Computed values

Compound	Symmetry	Case	Theory	Result
In$_{3}$AlP$_{2}$As$_{2}$	Amm2	Amm2 chemical order, 42% hetero-pairs	PBEsol	volume 25.4 Å³ per atom
Na$_{2}$BiVO$_{6}$	R3	-	MACE-MPA-0 (machine-learned potential)	bulk modulus 84 GPa